{"compound": "ScGaO3", "space_group": "R32, #155", "method": "PBE", "remark": "doubtful", "orientationally averaged effective hole mass (harmonic average) [mₑ]": 1.447}
{"compound": "MoSSe", "space_group": "P63mc, #186", "system": "+1.6% uniaxial strain along [1-100]", "method": "LDA", "orientationally averaged effective hole mass (harmonic average) [mₑ]": 0.763, "strain energy [meV per atom]": 2.683, "uniaxial normal stress (compression negative) [GPa]": 3.153}
{"compound": "GaAl3As4", "space_group": "Pm", "system": "+2.25% shear strain between [001] and [100]", "method": "PBE", "orientationally averaged effective hole mass (harmonic average) [mₑ]": 0.207, "strain energy [meV per atom]": 1.189, "σ_shear [GPa]": 0.717}
{"compound": "GeSi3", "space_group": "P2/m", "system": "on the lattice of SnSi3", "method": "PBEsol", "orientationally averaged effective hole mass (harmonic average) [mₑ]": 0.145}